First-principles data

Within DFT (r2SCAN), the (110) In2GaAlSe6 surface (No. 15) (thickness t = 8.7 Å) is found to have a surface energy γ of 0.38 J/m2. Ir substituting for Co in Nb3Co (Pm-3n) (1 in 8) was studied in DFT (LDA) (remark: doubtful: it includes the strain energy of another functional's geometry), where its substitutional energy equals -1.36 eV. Within r²SCAN+SOC, a neutral Mg interstitial in MgZr6Bi2 (P31m) (27-atom cell) is found to have a density of states N(E) averaged over approximately E_F ± 0.4 eV of 0.712 states/eV per atom. the (001) CaAlF6 surface (No. 225) (thickness t = 8.1 Å) was studied in DFT (r2SCAN), where its vacuum work function equals 9.88 eV. B on the N site (B_N) in pyrite-type SiN2 (substitution level 1/16) was studied in DFT (PBEsol) (remark: doubtful: two programs disagree under PBEsol), where its substitutional energy equals 4.17 eV. A neutral Sc monovacancy (V_Sc) (next to 12 Fe, 3 Mg and 1 Sc) in MgSc3Fe8 (No. 160) (36-atom cell, chemical potentials of the pure elements) was studied in DFT (r2SCAN), where its defect formation enthalpy ΔH_f equals 3.40 eV. Within hybrid DFT (HSE06), the (11-20) surface of RuIr (P-6m2) (6.8 Å film) (remark: doubtful: it includes the strain energy of another functional's geometry) is found to have a surface energy γ of 3.58 J/m2. the (100) KLiS surface (No. 129) (thickness t = 12.8 Å) was studied in TM, where its ionization energy equals 4.09 eV. Au on the Pd site (Au_Pd) (site 2 of 5) in ScPd14Zn (No. 123) (7.14% Au-doped) was studied in hybrid DFT (HSE06), where its density of states N(E) averaged over approximately E_F ± 0.4 eV equals 0.666 states/eV per atom. Within DFT (PBEsol), Al on the Sn site (Al_Sn) (next to 6 In and 6 Sn) in In7Sn5 (No. 25) (10% Al-doped) (remark: doubtful) is found to have a density of states N(E) averaged over approximately E_F ± 0.4 eV of 0.424 states/eV per atom. Zn on the Ni site (Zn_Ni) (10-fold site) in VNi5In (No. 123) (substitution level 1/20) was studied in HISS, where its density of states N(E) averaged over approximately E_F ± 0.4 eV equals 0.457 states/eV per atom. Within r²SCAN+SOC, Sn on the Ge site (Sn_Ge) (7-fold site) in Pt3Ge2 (No. 63) (substitution level 1/12) (remark: doubtful: it includes the strain energy of another functional's geometry) is found to have a substitutional energy of 0.19 eV. the (110) Al2PSb surface (No. 122) (thickness t = 8.2 Å) was studied in BEEF-vdW (remark: doubtful: it includes the strain energy of another functional's geometry), where its surface energy γ equals 0.75 J/m2. V3Mo3Si2 (No. 155) was studied in r²SCAN+D3(BJ), where its density of states N(E) averaged over approximately E_F ± 0.2 eV equals 0.385 states/eV per atom. PtV2Se6 (C2/m) was studied in HSE06+D3(BJ), where its calculated E_gap equals 0.00 eV. Within DFT (PBEsol), CsCaMnCl6 (No. 5) is found to have a Θ_D (elastic) of 147.6 K. the (010) ZrTaC2 surface (No. 12) (thickness t = 8.0 Å) was studied in DFT (r2SCAN), where its density of states N(E) averaged over approximately E_F ± 0.2 eV equals 0.334 states/eV per atom. Within DFT (r2SCAN), the (110) YSc4 surface (No. 87) (thickness t = 20.7 Å) is found to have a mean nearest-neighbour distance of 3.234 angstrom, a slab thickness d between the centres of the outermost atoms of 19.73 angstrom and a minimum atomic pair distance r_min of 3.121 angstrom. Within DFT (PBEsol), Fe on the Co site (Fe_Co) in CoPtPdCu (No. 99) (substitution level 1/8) is found to have a substitutional energy of -0.39 eV. Within r²SCAN+SOC, Hg on the Al site (Hg_Al) (8-fold site) in Ca3Ag2Al9 (No. 12) (substitution level 1/18) (remark: doubtful: it includes the strain energy of another functional's geometry) is found to have a substitutional energy of -0.25 eV. the (001) AgSn2Bi surface (No. 63) (thickness t = 4.3 Å) was studied in hybrid DFT (HSE06) (remark: doubtful: it includes the strain energy of another functional's geometry), where its surface energy γ equals 0.41 J/m2. Within DFT (LDA), B20 PtAl (No. 198) is found to have a density of states N(E) averaged over approximately E_F ± 0.4 eV of 0.229 states/eV per atom. Within DFT (PBEsol), Ag3Ga2AlS6 (No. 82) is found to have a V/N of 20.8 Å³/atom. the (311) face-centered cubic Ag surface (thickness t = 4.9 Å) was studied in EAM (force field), where its surface energy γ equals 0.75 J/m2. When Ag (Fm-3m) is measured, the mean surface energy is 1.14 J/m² (crystal-vapour).